La2HfCo9 (space group R-3m) / DFT (r2SCAN) / electric field gradient V_zz at La: -10.8 ×10²¹ V/m² / asymmetry parameter η of the La EFG tensor: 0.00 / absolute value of the nuclear quadrupole coupling constant of lanthanum: 53.9 MHz / highest zero-field quadrupole resonance frequency of the La nuclei: 11.5 MHz / electric field gradient V_zz at Hf: 20.5 ×10²¹ V/m² / asymmetry parameter η of the Hf EFG tensor: 0.00
Cs3Rb3Te2Se4 (space group P-62m, hexagonal) / r²SCAN+rVV10 / m_n* parallel to the (001) plane: 47 m0 / electron m* (∥ c): 0.099 m0
Tl2PbMo2O8 (space group R-3m, rhombohedral) / DFT (r2SCAN) / computed lowest direct bandgap: 3.60 eV / computed band-gap energy (incl. SOC): 3.19 eV
SrCaZn4 (space group F-43m) / DFT (r2SCAN) / ħω_p (intraband, unscreened): 5.55 eV / lowest plasmon energy ħω_pl: 10.99 eV / plasmonic figure of merit −ε′/ε″ at 633 nm: 2.0 / percentage of solar radiation absorbed by an opaque slab: 24 % / fraction of daylight transmitted by a 10-nm-thick film: 38 % / average interband dielectric loss factor ε″ over the 800–2500 nm band: 39
cubic CdMn7O12 / r²SCAN+U / ħω_p (intraband, unscreened): 2.85 eV / percentage of solar radiation absorbed by an opaque slab: 71 % / fraction of daylight transmitted by a 10-nm-thick film: 74 % / average interband dielectric loss factor ε″ over the 800–2500 nm band: 6.4
La4Ni3Cu (space group Pmm2, orthorhombic) / DFT (r2SCAN) / elastic constant C11: 75.4 GPa / elastic constant C12: 39.8 GPa / elastic constant C13: 45.1 GPa / elastic constant C22: 77.4 GPa / elastic constant C23: 53.9 GPa / elastic constant C33: 53.6 GPa
Tl3Ca2TaS6 (space group C2/m, monoclinic) / hybrid DFT (HSE06) / computed VBM–CBM gap: 1.2 eV
Ti2RuCu (space group P4/mmm, tetragonal) / DFT (r2SCAN) / distance between the nearest titanium and copper atoms: 2.65 Å / distance between the nearest titanium and ruthenium atoms: 2.65 Å
CaPd2SiAs (space group I4mm, tetragonal) / DFT (r2SCAN) / elastic constant C11: 165 GPa / elastic constant C12: 54.6 GPa / elastic constant C13: 94.8 GPa / elastic constant C33: 166 GPa / elastic constant C44: 46.4 GPa / elastic constant C66: 19.7 GPa
K8O4Br (space group C2/m, monoclinic) / r²SCAN+rVV10 / ΔE_f: -1.2 eV/atom
BaMg6 (space group Pnma, orthorhombic) / DFT (r2SCAN) / bare plasma frequency ω_pl: 2.50 eV / Fermi velocity v_F (rms): 3.95 ×10⁵ m/s / ρ·λ: 34.3 ×10⁻¹⁶ Ω m² / min. plasma freq.: 2.21 eV / maximum plasma energy ħω_p: 2.81 eV / figure of merit ρλ along the optimal transport axis: 27.9 ×10⁻¹⁶ Ω m²
Sr3Ir2H12 (space group P-3m1, trigonal), Ir-193 Mossbauer data / DFT (r2SCAN) / Ir isomer shift relative to Ir metal: 0.49 mm/s